Calculations on Br_Se in β-SnSe with hybrid DFT (HSE06) (remark: By its imaginary polar vibration the perfect crystal would distort at 0 K, and these numbers are for the undistorted form) yield a (+1/0) donor level above the valence band of 0.48 eV and a donor ionization energy (+1/0) of 0.00 eV.

Calculations on V_O in BaHf(BO₃)₂ (#167) with r²SCAN with HSE06 band edges (remark: further charges may be stable) yield a zero-phonon line for electron capture in charge state +1 of 3.42 eV, a d_FC (electron capture, initial charge state +1) of 1.58 eV, an avg. phonon energy (e⁻ capture at q = +1) of 76 meV, a classical nonradiative multiphonon (NMP) barrier for electron capture in charge state +1 of 0.53 eV, a vertical emission energy for radiative electron capture by the +1 state of 1.84 eV and a luminescence band width at 300 K for capture of an electron by the defect with charge +1 of 0.86 eV.